At the r²SCAN+rVV10 level, an isolated slab of 10 cation layers cleaved from bulk rutile TiO2 (P42/mnm) along the (001) plane (2 by 2 cell, each surface having taken up 8 H2O for every 84 Å²) (remark: not checked against measurements; these methods wrongly put other TiO2 phases below rutile) shows an energy relative to the bulk rutile (P42/mnm) phase and free H2O at 0 K of -81.5 meV per cation.
According to r²SCAN+rVV10, an isolated slab of 4 cation layers cleaved from bulk rutile GeO2 (P42/mnm) along the (110) plane (2 by 1 cell, each surface having taken up 2 H2O for every 36 Å²) (remark: not checked against measurements) has an energy relative to the bulk rutile (P42/mnm) phase and free H2O at 0 K of -12.8 meV per cation.